Simulation summary

| formula | case | theory | transition-state interatomic distance of the Al–C bond broken in the reaction [angstrom] | νi(TS), lower bound [cm⁻¹] |
|---|---|---|---|---|
| unpassivated Ir(111) surface | reaction AlMe2(OiPr) → AlMe(OiPr)* + Me* (dissociative adsorption), 1.02 nm² slab cell | r²SCAN+rVV10 | 2.66 | 87 |